{"formula": "21H-SiC", "case": "-1% biaxial strain in the (0001) plane", "xc": "SevenNet-0 (machine-learned potential)", "E_strain [meV/atom]": 3.249, "average in-plane stress (tensile positive) [GPa]": -5.055}
{"formula": "Ga6AlBN4As4", "sg": "P1", "case": "+3% biaxial strain in the (001) plane, other dimensions held", "xc": "r²SCAN", "E_strain [meV/atom]": 21.76, "average in-plane stress (tensile positive) [GPa]": 6.958}
{"formula": "CsRbH₂", "sg": "P4/mmm", "case": "-1.2% biaxial strain in the (110) plane", "xc": "PET-MAD-S 1.6 (machine-learned potential)", "E_strain [meV/atom]": 0.836, "average in-plane stress (tensile positive) [GPa]": -0.447}
{"formula": "U₂N₂Te", "sg": "I4/mmm", "case": "+3.6% shear strain between [100] and [001]", "xc": "PET-OMat-S (machine-learned potential)", "E_strain [meV/atom]": 2.224, "σ_shear [GPa]": 0.997}
{"formula": "Ga₂TeS", "sg": "R3m", "case": "-3% uniaxial strain along [1-100]", "xc": "rev-vdW-DF2", "E_strain [meV/atom]": 5.555, "applied uniaxial stress (σ > 0 for tension) [GPa]": -2.207}
{"formula": "AgGaSe₂O₈", "sg": "C2/m", "case": "+3.6% uniaxial strain along [001], other dimensions held", "xc": "MACE-MPA-0 (machine-learned potential)", "E_strain [meV/atom]": 2.879, "applied uniaxial stress (σ > 0 for tension) [GPa]": 1.670}
{"formula": "Ga₂Al₄AsBi₅", "sg": "P3m1", "case": "+2% biaxial strain in the (11-20) plane, other dimensions held", "xc": "MACE-MPA-0 (machine-learned potential)", "E_strain [meV/atom]": 7.695, "average in-plane stress (tensile positive) [GPa]": 1.856}
{"formula": "beta-MoSi₂", "sg": "P6₂22", "case": "+1.6% biaxial strain in the (10-10) plane, other dimensions held", "xc": "BEEF-vdW", "E_strain [meV/atom]": 10.68, "average in-plane stress (tensile positive) [GPa]": 7.893}
{"formula": "UAsTe", "sg": "P4/nmm", "case": "+3% biaxial strain in the (001) plane", "xc": "MACE-MPA-0 (machine-learned potential)", "E_strain [meV/atom]": 15.93, "average in-plane stress (tensile positive) [GPa]": 3.337}
{"formula": "CH3F2NOS", "sg": "P-1", "case": "+2% biaxial strain in the (100) plane, other dimensions held", "xc": "rVV10", "E_strain [meV/atom]": 0.670, "average in-plane stress (tensile positive) [GPa]": 0.446}
{"formula": "Ga₂NAs", "sg": "R3m", "case": "+1.6% biaxial strain in the (0001) plane, other dimensions held", "xc": "SevenNet-0 (machine-learned potential)", "E_strain [meV/atom]": 4.544, "average in-plane stress (tensile positive) [GPa]": 2.521}
{"formula": "HfZrSi4C6", "sg": "Cm", "case": "+2% biaxial strain in the (001) plane, other dimensions held", "xc": "HSE", "remark": "doubtful: two programs disagree under PBEsol", "E_strain [meV/atom]": 13.33}
{"formula": "alpha-AgGaO2", "sg": "R-3m", "case": "+1.6% uniaxial strain along [0001]", "xc": "r²SCAN", "E_strain [meV/atom]": 3.762, "applied uniaxial stress (σ > 0 for tension) [GPa]": 6.333}
{"formula": "Ti₃Sn", "sg": "Cmcm", "case": "-3% biaxial strain in the (001) plane", "xc": "PET-MAD-S 1.6 (machine-learned potential)", "E_strain [meV/atom]": 23.82, "average in-plane stress (tensile positive) [GPa]": -7.567}
{"formula": "CuAl₈", "sg": "I4/mmm", "case": "+2% biaxial strain in the (001) plane", "xc": "r²SCAN+rVV10", "remark": "doubtful", "E_strain [meV/atom]": 7.872}
{"formula": "In6AsP5", "sg": "P31m", "case": "+3% shear strain between [11-20] and [1-100]", "xc": "GFN1-xTB (tight binding)", "E_strain [meV/atom]": 1.749, "σ_shear [GPa]": 0.715}